First-principles data

amorphous indium zinc oxide with an atomic In:Zn ratio of 1:5, O atom (neighbours Zn at 1.96 Å (which has 4 O), Zn at 1.99 Å (4 O), Zn at 2.00 Å (4 O), In at 2.12 Å (5 O)), melt-quench model no. 5, without defects
functional: HSE06 ΔSCF on r2SCAN geometries
remark: not checked against measurements; a learned potential made the glass
oxygen 1s core-level binding energy minus its mean value in the film without defects: 0.02 eV

grain-boundary diffusion of F in the Σ9 (221)[1-10] symmetric tilt boundary of bcc W
functional: DFT-r2SCAN
remark: this method missed its lab check
substitutional fluorine energy relative to the most stable fluorine state there: 0.00 eV

amorphous mixed oxide of indium, gallium and zinc in the atomic proportions 1:1:4, Zn atom (neighbours O at 1.88, 2.08 and 2.11 Å; H at 1.63 Å; nearest metal Ga at 2.66 Å; 1.35 Å from the defect) at an O vacancy holding one H (charge -1; as H on metal; the missing O was bonded to 2 Ga and 2 Zn; nearest metals Zn at 1.3 Å, Ga at 1.9 Å, Ga at 2.4 Å, Zn at 2.5 Å and Zn at 2.9 Å)
functional: LAK ΔSCF on r2SCAN geometries
remark: not checked against measurements; a learned potential made the glass; metals trap two of the electrons, and in HSE06 such forms are almost never as stable as charge +1; without the cell's charged background, about 0.2 eV higher per unit of positive charge
zinc 2p core-level binding energy minus its mean value in the film without defects: 0.48 eV

the reaction CH3CHCH2* → CH2CHCH2* + H* on Al-terminated NiAl(100)
functional: RPBE//rev-vdW-DF2
activation energy (Ea) relative to the adsorbed reactant state: 1.06 eV
saddle-point energy with respect to the gaseous reactant: 0.06 eV

surface-fluorinated α-Al2O3(0001), 15.3 F nm⁻², reaction Al(CF3COO)2* + F* + CF3COOH(g) → Al(CF3COO)3* + HF(g) at a top Al atom (originally bonded to 3 O and 3 F), 1.37 nm² slab cell
functional: ωB97M-V//r2SCAN+rVV10
remark: not checked against measurements; a state may be metastable
ΔE_rxn for the ligand-uptake step: -0.50 eV

Ruddlesden-Popper-type Ba4Ti3O10, (001)-oriented film under -2% biaxial strain, space group Fmm2 (No. 42), ideal RP cell setting with a ≤ b
functional: DFT-PBEsol
remark: not checked against measurements; functionals disagree on whether it's polar
site-averaged Ti polar displacement δa: 0.012 angstrom
average polar shift of Ti in the b direction: 0.012 angstrom
average polar displacement of Ti along c: 0.000 angstrom

amorphous mixed oxide of indium, gallium and zinc in the atomic proportions 2:3:1, O atom (of a hydroxyl; neighbours Ga at 2.02 Å (which has 5 O), Ga at 2.04 Å (6 O), Ga at 2.23 Å (5 O); H at 0.969 Å; 0.97 Å from the defect) at interstitial H (charge -1; as a hydroxyl; nearest metals Ga at 2.4 Å, Ga at 2.5 Å, In at 2.6 Å, Ga at 2.7 Å and In at 2.9 Å)
functional: LAK on r2SCAN geometries
remark: such values missed their lab check; a learned potential made the glass; it may ionize in a larger cell; metals trap two of the electrons, and in HSE06 such forms are almost never as stable as charge +1; the sign means little, as η is near 1
nuclear quadrupole coupling constant C_Q of ¹⁷O: -6.96 MHz
EFG asymmetry parameter η: 0.82

(101)-oriented alpha-cristobalite SiO2 with 4.9 Q3 Si-OH surface sites per nm², band of the rock of CH3 bonded to N (mixed with the antisymmetric deformation of CH3 bonded to N; the highest in wavenumber of 3 such; 3 modes per cell) at the reacting site after the step O-H* + HfCp(NMe2)3 → O-Hf(NMe2)3* + CpH, 1.6 nm² per periodic cell
functional: rev-vdW-DF2
remark: such values missed their lab check in r2SCAN+rVV10; the product may have lower forms
intensity-weighted band centre (harmonic): 1232 cm-1

isolated manganese adatom on the (111) surface of silver subjected to 1.5% tensile biaxial strain
functional: r2SCAN+rVV10
closest Ag separation at the diffusion saddle point (lowest-barrier hop): 2.59 angstrom
adatom z coordinate at the saddle point of the easiest hop, with the clean surface's topmost atom at z = 0: 1.99 angstrom
net atomic charge from Bader analysis at the saddle of the easiest hop: 0.55 e
unsigned Hirshfeld spin moment of the adatom in the transition state for the easiest hop: 5.00 μB

cubic Ta (elemental tantalum) (Im-3m), K diffusion by exchange with a vacancy, Ta-site substitutional–vacancy pair, vacancy also on the Ta site
functional: optB86b-vdW on r2SCAN geometries
remark: not checked against measurements
migration energy for three-dimensional diffusion: 1.41 eV
highest saddle-point energy for solute jumps, relative to the most stable solute–vacancy pair: 1.41 eV

ScAl7N8 (Cm), Pt on Sc's site, an ordered alloy
functional: G0W0@r2SCAN + r2SCAN relaxation energies
remark: spin-orbit coupling matters here, and is left out; less sure for a partly filled d or f shell; an unsure finite-size correction; the host's gap may be too narrow; not converged with the cell's size; not checked against measurements
triple acceptor level (2−/3−) above Ev: 4.55 eV

amorphous Ga-Zn oxide (Ga:Zn = 2:1), Ga atom (neighbours O at 1.79, 1.84, 1.86 and 1.92 Å; nearest metal Ga at 2.86 Å; 3.55 Å from the defect) at an O vacancy (charge +2; the missing O was bonded to 3 Ga; nearest metals Ga at 2.0 Å, Ga at 2.5 Å, Ga at 3.1 Å, Ga at 3.5 Å and Ga at 3.5 Å)
functional: LAK ΔSCF on r2SCAN geometries
remark: not checked against measurements; a learned potential made the glass; without the cell's charged background, about 0.2 eV higher per unit of positive charge
gallium 2p core-level binding energy minus its mean value in the film without defects: 0.10 eV